monoclinic LiNaNbO₆Ta (space group C2), -1.5% uniaxial strain along [001] by r2SCAN+rVV10 => theoretical smallest direct gap 4.304 eV
trigonal C₆GeSi₅ (space group P3m1) by GGA-PBEsol => theoretical smallest direct gap 2.987 eV
columbite-type O₂Sn by GGA-PBEsol (remark: doubtful) => reciprocal of the direction-averaged inverse hole effective mass 2.209 m_e
hexagonal Se₄TaW (space group P6̄m2), +1.5% biaxial strain in the (0001) plane by DFT-LDA => mean density of states in a window of roughly ±0.2 eV centred on E_F 0.439 states/eV per atom
Cu2V3S6Te (space group P-62m) by WC => theoretical E_gap 0.00 eV
Mo2SSe2Te (space group P3m1), +1.5% biaxial strain in the (0001) plane, other dimensions held by DFT-LDA => reciprocal of the direction-averaged inverse hole effective mass 0.894 m_e
Fe3Co4PtNi4 (space group Pmm2) by DFT-LDA => cell volume per atom 10.7 Å3/atom
BaReO3 (space group P63/mmc) by GGA-PBE => cell volume per atom 15.4 Å3/atom